Simulation summary

formula & space group & system & theory & remark & result & measured \\
\hline
Ca2OTe & I-42d & - & TM & - & cell volume per atom 24 A^3/atom & - \\
ScAlPAs & Cm & - & LDA & - & electron effective mass 1.77 m_0 & - \\
GaAl2P2As & I-4m2 & +4.5% strain applied along the [110] axis & PBEsol & - & cell volume per atom 21 A^3/atom & - \\
BaRhCoP2 & I-4m2 & - & PBEsol & - & E_f -0.9 eV per atom & - \\
ZrBiSe & Immm & - & PBEsol & - & bulk modulus B_0 77 GPa & - \\
ordered Cd0.2Zn0.8Te & R3m & - & PBEsol & - & hole effective mass m_h* harmonically averaged over directions 0.220 m_0; G_H 21.28 GPa; modulus of elasticity (Hill average) 55.61 GPa; C11 79.99 GPa; C12 32.78 GPa & - \\
Ti3Mo2Pt & P4/mmm & - & HSE06 & - & density of electronic states g(E) within roughly 0.2 eV on either side of the Fermi level 0.814 states/eV per atom & - \\
Sr4AlGa3O10 & Fmm2 & - & r2SCAN+rVV10 & - & electron effective mass 0.29 m_0 & - \\
Sc2B & P-3m1 & - & HISS & - & density of electronic states g(E) within roughly 0.2 eV on either side of the Fermi level 0.534 states/eV per atom; ⟨v_F⟩ 3.599 10⁵ m/s & - \\
SeTe2 & P1 & - & r2SCAN+D3(BJ) & doubtful: the cells may differ in a second way, such as a distortion that only some of them made, so their differences needn't come from the stated change & calculated smallest valence-to-conduction band gap at the same k-point 0.590 eV & - \\
La4N2O3 & C2/m & - & r²SCAN & - & wavenumber of the lowest-lying optical phonon at the Brillouin zone centre (negative if imaginary) 66.89 cm^-1; average lattice thermal conductivity at 300 K 3.482 W/mK; Tr(κ_L)/3 at 300 K with zero isotopic mass variance 3.483 W/mK & - \\
tetragonal barium dioxide & - & +1.2% [001]/[110] shear strain & PBEsol0 & - & calculated electronic band gap 4.4 eV & - \\
BaSn2Ge2 & I4/mmm & - & r²SCAN & - & E_f -0.3 eV per atom & - \\
TiAgNiAl & F-43m & - & optB88-vdW & - & density of electronic states g(E) within roughly 0.2 eV on either side of the Fermi level 0.580 states/eV per atom; ⟨v_F⟩ 3.221 10⁵ m/s & - \\
Cu3Co & Pmmm & - & PBEsol+SOC & - & net spin moment 0.4 Bohr magnetons per atom & - \\
BeCN2 & I-4m2 & - & optB86b-vdW & - & calculated electronic band gap 3.6 eV & - \\
CdB2O4 & Cccm & -1.6% uniaxial strain along [100] & PBEsol & - & calculated smallest valence-to-conduction band gap at the same k-point 3.059 eV & - \\
TiPt2In & P4/mmm & - & LDA & doubtful: it relaxed to a cell whose proportions differ from the given one's by over 8% & cell volume per atom 16 A^3/atom & - \\
Zn3Se2S & Cmc21 & - & LDA & doubtful: it includes the strain energy of another functional's geometry & ΔH_mix relative to ZnS (P63mc) and ZnSe (P63mc) 3.753 meV per atom & - \\
B3 beryllium selenide & - & at 5 GPa & PBEsol & - & calculated electronic band gap 2.3 eV & BeSe (adamantine, F-43m) at ambient pressure: band gap 4.3 eV (300 K) \\
AgSbSn & Pmc21 & - & HISS & - & density of electronic states g(E) within roughly 0.4 eV on either side of the Fermi level 0.325 states/eV per atom & - \\
Mg3Hf4Zr2 & P-1 & at 3 GPa & PBEsol & - & calculated electronic band gap 0.0 eV & - \\
BaAl2Te4 & Cccm & - & MS0 & - & calculated smallest valence-to-conduction band gap at the same k-point 2.182 eV & - \\
InAl2N3 & P-3m1 & - & HSE06 & - & calculated electronic band gap 3.8 eV & - \\